Simulation summary

| Formula | Symmetry | System | Functional | Remark | Result |
|---|---|---|---|---|---|
| Pb9Te2Se | C2/m | - | DFT-PBEsol | doubtful: it relaxed to a cell whose proportions differ from the given one's by over 8% | mean density of states in a window of roughly ±0.4 eV centred on E_F 0.501 states/eV per atom |
| CrV₃Zr₄Ge₄ | C2/m | external pressure of 10 GPa | hybrid DFT (HSE06) | - | mean density of states in a window of roughly ±0.4 eV centred on E_F 0.319 states/eV per atom |
| Sn₃Pb₂HgTe₆ | C2/m | - | DFT (r2SCAN) | - | mean density of states in a window of roughly ±0.4 eV centred on E_F 0.287 states/eV per atom |
| AlRuO₄ | P2₁/c | - | PBEsol+SOC | - | mean density of states in a window of roughly ±0.4 eV centred on E_F 0.556 states/eV per atom; largest local magnetic moment (spin contribution) 0.464 μB; largest absolute orbital contribution to an atom's magnetic moment 0.016 μB |
| Li₂NaSe₉ | Imm2 | - | rev-vdW-DF2 | - | mean density of states in a window of roughly ±0.4 eV centred on E_F 0.298 states/eV per atom |
| Ni₄Pt₃PdGe₂Si₂ | I4mm | - | r²SCAN+rVV10 | - | mean density of states in a window of roughly ±0.4 eV centred on E_F 0.180 states/eV per atom; energy of mixing ΔE_mix (reference states: Pt₂Ni₂GeSi and Pd₂Ni₂GeSi, both in space group P4mm) -1.403 meV atom⁻¹ |
| Ti₄ScHf₃P₄ | I4mm | - | DFT (r2SCAN) | - | mean density of states in a window of roughly ±0.4 eV centred on E_F 0.512 states/eV per atom; highest Γ-point phonon frequency of the simulation cell 400.3 cm-1; energy of mixing ΔE_mix (reference states: ScTiP and HfTiP, both in space group P4/nmm) -4.334 meV atom⁻¹ |
| Ge5Pb3C6 | Cm | - | WC | - | mean density of states in a window of roughly ±0.4 eV centred on E_F 0.252 states/eV per atom |
| Al₂RuTi₃ | P4/mmm | - | mBEEF | - | mean density of states in a window of roughly ±0.4 eV centred on E_F 0.807 states/eV per atom |
| GaAlPt₄Fe₄ | P2/m | - | optB86b-vdW | - | mean density of states in a window of roughly ±0.4 eV centred on E_F 0.781 states/eV per atom; spin polarization near the Fermi level -44.04 %; largest local magnetic moment (spin contribution) 2.601 μB |
| VTaSi₂P₂ | P4mm | - | HISS | - | mean density of states in a window of roughly ±0.4 eV centred on E_F 0.148 states/eV per atom |
| Ti2VZn | Cmmm | - | AM05 | - | mean density of states in a window of roughly ±0.4 eV centred on E_F 1.377 states/eV per atom |
| Ba2As | I4/mmm | - | WC | - | mean density of states in a window of roughly ±0.4 eV centred on E_F 0.608 states/eV per atom |
| Zn₃MnBa₄Ge₄ | I4̄2m | - | HSEsol | - | mean density of states in a window of roughly ±0.4 eV centred on E_F 0.126 states/eV per atom; spin polarization near the Fermi level 20.78 %; largest local magnetic moment (spin contribution) 4.395 μB |
| CoRhAs2 | Pmn21 | - | HISS+SOC | - | mean density of states in a window of roughly ±0.4 eV centred on E_F 0.305 states/eV per atom; energy of mixing ΔE_mix (reference states: RhAs and CoAs, both in space group Pnma) 46.33 meV atom⁻¹ |
| Zr2Si | I4/mcm | - | mBEEF | - | mean density of states in a window of roughly ±0.4 eV centred on E_F 0.528 states/eV per atom |
| Mg₄Ag₃RbSb₄ | I4mm | - | DFT-PBEsol | - | mean density of states in a window of roughly ±0.4 eV centred on E_F 0.219 states/eV per atom; highest Γ-point phonon frequency of the simulation cell 316.3 cm-1 |
| AuAgRu₄Y₆ | I4/mmm | - | DFT (r2SCAN) | - | mean density of states in a window of roughly ±0.4 eV centred on E_F 0.482 states/eV per atom; highest Γ-point phonon frequency of the simulation cell 212.5 cm-1; energy of mixing ΔE_mix (reference states: Y₃Ru₂Au and Y₃Ru₂Ag, both in space group P4/mmm) -0.465 meV atom⁻¹ |
| Ga₆CuCdCa₂ | C222 | - | rev-vdW-DF2 | - | mean density of states in a window of roughly ±0.4 eV centred on E_F 0.287 states/eV per atom |
| PbAg₃Ba | Fmm2 | - | hybrid DFT (HSE06) | - | mean density of states in a window of roughly ±0.4 eV centred on E_F 0.374 states/eV per atom |
| Ag₃CuScMg | R3m | - | hybrid DFT (HSE06) | - | mean density of states in a window of roughly ±0.4 eV centred on E_F 0.434 states/eV per atom; isotropic shear modulus μ (Hill approximation) 38.45 GPa; Young's modulus (Voigt–Reuss–Hill average) 100.2 GPa; highest Γ-point phonon frequency of the simulation cell 257.4 cm-1; energy of mixing ΔE_mix (reference states: MgScCu₄ and MgScAg₄, both in space group F4̄3m) 15.46 meV atom⁻¹; polycrystalline Poisson's ratio ν (Hill average) 0.302 |
| Pb3Si5Ge8 | R3m | - | DFT-PBEsol | - | mean density of states in a window of roughly ±0.4 eV centred on E_F 0.183 states/eV per atom; isotropic shear modulus μ (Hill approximation) 30.01 GPa; Young's modulus (Voigt–Reuss–Hill average) 76.83 GPa; elastic modulus C11 101.2 GPa; elastic modulus C12 38.63 GPa; elastic modulus C13 33.16 GPa |
| ordered MoS₁.₇₅Te₀.₂₅ | R3m | - | hybrid DFT (HSE06) | - | mean density of states in a window of roughly ±0.4 eV centred on E_F 0.497 states/eV per atom |
| Ba2MgZnAl | Cm | - | hybrid DFT (HSE06) | - | mean density of states in a window of roughly ±0.4 eV centred on E_F 0.591 states/eV per atom; energy of mixing ΔE_mix (reference states: Ba₂Zn₂Al and Ba₂Mg₂Al, both in space group Immm) 11.26 meV atom⁻¹ |
| PdCu₂Ir₂ | C2/m | - | DFT (r2SCAN) | - | mean density of states in a window of roughly ±0.4 eV centred on E_F 0.746 states/eV per atom; highest Γ-point phonon frequency of the simulation cell 254.1 cm-1; energy of mixing ΔE_mix (reference states: Ir₂Pd₃ and Ir₂Cu₃, both in space group R3̄m) -43.91 meV atom⁻¹ |
| Au2Ag8InSn | Cm | - | optB88-vdW | - | mean density of states in a window of roughly ±0.4 eV centred on E_F 0.285 states/eV per atom; energy of mixing ΔE_mix (reference states: AuAg₄Sn and AuAg₄In, both in space group Amm2) -0.041 meV atom⁻¹ |
| In₄NiCuAg₆ | Cm | - | HISS | doubtful | mean density of states in a window of roughly ±0.4 eV centred on E_F 0.226 states/eV per atom |
| InSb-IV | Cmcm | - | hybrid DFT (HSE06) | - | mean density of states in a window of roughly ±0.4 eV centred on E_F 0.300 states/eV per atom |
| MoCr₃Ti₂ | R3̄m | - | DFT-PBEsol | - | mean density of states in a window of roughly ±0.4 eV centred on E_F 0.698 states/eV per atom; isotropic shear modulus μ (Hill approximation) 73.45 GPa; Young's modulus (Voigt–Reuss–Hill average) 197.4 GPa; highest Γ-point phonon frequency of the simulation cell 412.1 cm-1; energy of mixing ΔE_mix (reference states: TiCr₂ and TiMo₂, both in space group Fd3̄m) 22.85 meV atom⁻¹; polycrystalline Poisson's ratio ν (Hill average) 0.344 |
| SnInCu | P4₂/mmc | - | mBEEF | - | mean density of states in a window of roughly ±0.4 eV centred on E_F 0.320 states/eV per atom |
| Sn₈Ni₂AuPd | I4/mmm | - | hybrid DFT (HSE06) | - | mean density of states in a window of roughly ±0.4 eV centred on E_F 0.340 states/eV per atom; isotropic shear modulus μ (Hill approximation) 26.87 GPa; Young's modulus (Voigt–Reuss–Hill average) 73.19 GPa; highest Γ-point phonon frequency of the simulation cell 174.3 cm-1; energy of mixing ΔE_mix (reference states: PdNiSn₄ and AuNiSn₄, both in space group P4/mmm) 1.386 meV atom⁻¹; polycrystalline Poisson's ratio ν (Hill average) 0.362 |
| SnAl₃Ca₂Ge₄ | Cm | - | DFT (r2SCAN) | - | mean density of states in a window of roughly ±0.4 eV centred on E_F 0.202 states/eV per atom; highest Γ-point phonon frequency of the simulation cell 315.9 cm-1 |